Simulation summary

According to r2SCAN, CaNbO3 (space group Pnma) has a bulk resistivity at room temperature of 23.0 uOhm cm.

According to HSE06, ZnNiP₄O₁₂ (space group C2/c) has an optical permittivity ε_opt of 2.67, an optical index n of 1.63, a birefringence magnitude of 0.018, a below-bandgap Fresnel reflectance of 0.058 and an electronic polarisability of 17.9 Å³ per formula unit.